First-principles data

beta′-NbRu; DFT (r2SCAN); density of states within about 0.2 eV of the Fermi level 1.137 states/eV per atom; mean Fermi velocity 4.692 10⁵ m/s
Sn5GeC4 [Imm2]; DFT (PBE) (remark: doubtful); density of states within about 0.2 eV of the Fermi level 0.090 states/eV per atom
Ti3Co3Ge2Si [P-6]; WC; density of states within about 0.2 eV of the Fermi level 0.772 states/eV per atom
In₄Se₃ (tetraindium triselenide) [R3̄m, No. 166], constrained to the Bi₄Se₃ lattice; rev-vdW-DF2; density of states within about 0.2 eV of the Fermi level 0.439 states/eV per atom
AlInNSb [Pmm2, No. 25]; DFT (PBEsol); density of states within about 0.2 eV of the Fermi level 0.289 states/eV per atom; mean Fermi velocity 7.605 10⁵ m/s
ordered PdGe₀.₅Si₀.₅ [Pmn2₁, No. 31], ε_biax = -3% in the (010) plane, all other strains zero; DFT (PBE); density of states within about 0.2 eV of the Fermi level 0.223 states/eV per atom
SiTi [I-4m2]; WC; density of states within about 0.2 eV of the Fermi level 0.410 states/eV per atom; mean Fermi velocity 4.010 10⁵ m/s
PdNiGe2 [P21/m], +1.5% biaxial strain in the (001) plane; DFT (PBEsol); density of states within about 0.2 eV of the Fermi level 0.299 states/eV per atom
Cu₂TlSe₂ [I4/mmm, No. 139], uniaxial strain ε = -1.5% along [100]; DFT (r2SCAN); density of states within about 0.2 eV of the Fermi level 0.454 states/eV per atom; energy relative to the unstrained cell 0.950 meV/atom; uniaxial stress, positive in tension -0.926 GPa
Ge₂Au₂Te₅ [P3̄m1, No. 164]; DFT (r2SCAN) (remark: doubtful); density of states within about 0.2 eV of the Fermi level 0.392 states/eV per atom
C₇Sn [P3m1, No. 156]; GFN1-xTB (tight binding); density of states within about 0.2 eV of the Fermi level 0.282 states/eV per atom
WC-type niobium mononitride, +2% [0001] uniaxial strain, lateral dimensions fixed; LDA+SOC; density of states within about 0.2 eV of the Fermi level 0.110 states/eV per atom
ZnRuP2 [R3m], +1.6% biaxial strain in the (0001) plane; DFT (PBE); density of states within about 0.2 eV of the Fermi level 0.779 states/eV per atom; mean Fermi velocity 3.432 10⁵ m/s
Ti2HfCN2 [Immm], at 4 GPa; DFT (PBE); density of states within about 0.2 eV of the Fermi level 0.330 states/eV per atom
auricupride (AuCu₃), -0.8% (001) biaxial strain; DFT (r2SCAN); density of states within about 0.2 eV of the Fermi level 0.274 states/eV per atom; energy relative to the unstrained cell 0.855 meV/atom; mean in-plane stress, positive in tension -1.281 GPa
In3BAs4 [R3m]; DFT (PBE); density of states within about 0.2 eV of the Fermi level 0.054 states/eV per atom